Q: What does r2SCAN give for TiO2 [P63/mmc]?
A: The theoretical band gap is 3.8 eV.
As measured, TiO2 (phase not stated) has a band gap of 3.0 eV (298 K).

Q: What does HSE06+D3 give for C9H6FNO3Se [P-1, #2]?
A: The volume is 11 Å³ per atom.